Computed values

The point defect Co_Al in Hf3AlN (No. 63) (1 in 6) was studied in N12 (remark: doubtful: the cell isn't fully relaxed), where its substitution energy E_sub equals 0.6 eV.
The point defect Cd_Si in β1-Ni3Si (1 in 8) was studied in SG4, where its substitution energy E_sub equals 3.1 eV.
Within r²SCAN, the point defect Ag_Hg in Rb2NaHgF6 (No. 225) (1 in 4) is found to have a substitution energy E_sub of 0.1 eV.
Within HSE06+D3(BJ), the point defect Cl_S (site 1 of 4) in TiMo3S4Se4 (No. 156) (1 in 16) is found to have a substitution energy E_sub of 1.4 eV.
The point defect Mn_Mo in NbMoCN (No. 187) (1 in 8) was studied in r²SCAN, where its substitution energy E_sub equals 1.3 eV.
The point defect Al_B in bandylite (H4CuBO4Cl) (1 in 4) was studied in r2SCAN+D3(BJ), where its substitution energy E_sub equals -1.2 eV.
Within HSE06, the point defect In_Si in orthorhombic Ba2SiO4 (1 in 4) is found to have a substitution energy E_sub of 8.8 eV.
Within PBEsol, the point defect Mg_Nb (site 2 of 2) in 1T''-NbTe2 (1 in 9) is found to have a substitution energy E_sub of 1.2 eV.